compound  symmetry  theory  result
Ti6O11  P-1  r2SCAN+U shifted to the HSE06 gap  refractive index at 589 nm (at 22° from c) 1.43; refractive index at 589 nm (at 43° from b) 2.03; refractive index at 589 nm (at 34° from a) 2.26
PdBiAgS3  P212121  r2SCAN shifted to the HSE06 gap  refractive index at 589 nm (along a) 3.26; refractive index at 589 nm (along b) 4.04; refractive index at 589 nm (along c) 4.48
Sb5O10P  P212121  r2SCAN shifted to the HSE06 gap  refractive index at 589 nm (along a) 2.19; refractive index at 589 nm (along b) 2.15; refractive index at 589 nm (along c) 2.12
BaUNpS6  P-31c  r2SCAN+rVV10 shifted to the HSE06 gap  refractive index at 589 nm (across c) 3.03; refractive index at 589 nm (along c) 2.51
Nb2Cu3K3Se8  C2/c  r2SCAN+rVV10 shifted to the HSE06 gap  refractive index at 589 nm (nearly perpendicular to the ab plane) 2.58; refractive index at 589 nm (at 8° from a) 2.76; refractive index at 589 nm (along b) 2.84
C11H8N2  P-1  r2SCAN+rVV10 shifted to the HSE06 gap  refractive index at 589 nm (at 22° from b) 1.57; refractive index at 589 nm (at 19° from a) 1.95; refractive index at 589 nm (at 47° from c) 2.57
ZrSc2Rb2Te6  C2/m  r2SCAN+rVV10 shifted to the HSE06 gap  refractive index at 589 nm (perpendicular to the ab plane) 2.97; refractive index at 589 nm (along b) 3.60; refractive index at 589 nm (along a) 3.65
Sr2BaH6  Immm  r2SCAN shifted to the HSE06 gap  refractive index at 589 nm (along a) 1.87; refractive index at 589 nm (along b) 1.88; refractive index at 589 nm (along c) 1.88
MnTaV2O8  Cmmm  r2SCAN+U shifted to the HSE06 gap  refractive index at 589 nm (along a) 3.27; refractive index at 589 nm (along b) 3.10; refractive index at 589 nm (along c) 2.77
Cd2RaRb2O4  C2/m  r2SCAN shifted to the HSE06 gap  refractive index at 589 nm (at 17° from a) 1.88; refractive index at 589 nm (along b) 1.91; refractive index at 589 nm (at 56° from c) 2.07
VMnO3  Cmcm  r2SCAN+U shifted to the HSE06 gap  refractive index at 589 nm (along a) 1.92; refractive index at 589 nm (along b) 2.15; refractive index at 589 nm (along c) 1.99
CuCs3Br5  Ibam  r2SCAN+rVV10 shifted to the HSE06 gap  refractive index at 589 nm (along a) 1.53; refractive index at 589 nm (along b) 1.77; refractive index at 589 nm (along c) 1.69
In2Mg2TlCl7  C2/m  r2SCAN+rVV10 shifted to the HSE06 gap  refractive index at 589 nm (along b) 2.04; refractive index at 589 nm (at 48° from c) 2.04; refractive index at 589 nm (at 37° from a) 2.05
HfCl2F2  P2/c  r2SCAN+rVV10 shifted to the HSE06 gap  refractive index at 589 nm (at 34° from c) 1.59; refractive index at 589 nm (along b) 1.71; refractive index at 589 nm (at 42° from a) 1.80
VNa2Cs3F9  C2/m  r2SCAN+U shifted to the HSE06 gap  refractive index at 589 nm (at 16° from a) 1.52; refractive index at 589 nm (along b) 1.53; refractive index at 589 nm (at 16° from c) 1.53
AuAgH2F8  C2/m  r2SCAN+rVV10 shifted to the HSE06 gap  refractive index at 589 nm (perpendicular to the bc plane) 1.88; refractive index at 589 nm (along b) 1.91; refractive index at 589 nm (along c) 5.26